Simulation summary

1. ZrPt$_{2}$Se$_{4}$Te$_{2}$ (space group P3m1): r²SCAN+D3(BJ) energy of formation -0.71 eV/atom
2. TaRu$_{2}$Al (space group I-4m2): r2SCAN energy of formation -0.44 eV/atom
3. ZrSn2S3Se3 (space group P3m1): r²SCAN+D3(BJ)-ATM energy of formation -0.93 eV/atom
4. BaCaSi4 (space group P-3m1): r2SCAN energy of formation -0.41 eV/atom
5. Ti$_{3}$SeS (space group Cmcm): r2SCAN energy of formation -1.17 eV/atom
6. NbTa$_{2}$MoB$_{4}$ (space group Amm2): LDA energy of formation -0.79 eV/atom
7. Mg$_{2}$TaN$_{3}$ (space group C2/m): r2SCAN energy of formation -1.32 eV/atom
8. AuSiAs (space group R3m): OFR2 energy of formation -0.05 eV/atom
9. Mo2IrCuAl2 (space group F222): HSE06 energy of formation -0.21 eV/atom
10. YTiSi (space group P4/nmm): PET-OMat-S (machine-learned potential) energy of formation -0.68 eV/atom
11. MgSnHg2S4 (space group I-42m): WC (remark: doubtful: it includes the strain energy of another functional's geometry) energy of formation -0.45 eV/atom
12. Zr$_{3}$Cu$_{2}$ (space group I4/mmm): r2SCAN energy of formation -0.09 eV/atom
13. HgGaCl4 (space group P-1): r²SCAN+D3(BJ)+SOC energy of formation -1.19 eV/atom
14. BaMg$_{2}$P$_{2}$ (space group Fddd): PET-OMat-S (machine-learned potential) energy of formation -0.89 eV/atom
15. Ag$_{2}$CdPbS$_{2}$Se$_{2}$ (space group Fmm2): LDA (remark: doubtful: it includes the strain energy of another functional's geometry) energy of formation -0.20 eV/atom
16. ScB4N5 (space group I-4m2): HSE06 (remark: doubtful: it includes the strain energy of another functional's geometry) energy of formation -0.93 eV/atom